{"compound": "La2Fe2GeSi", "space_group": "P4mm, #99", "system": "neutral iron vacancy defect (VFe), 24-atom cell", "method": "r2SCAN", "mean outward shift of the defect site's first shell of neighbours [Å]": -0.021, "largest shift of a host atom [Å]": 0.098}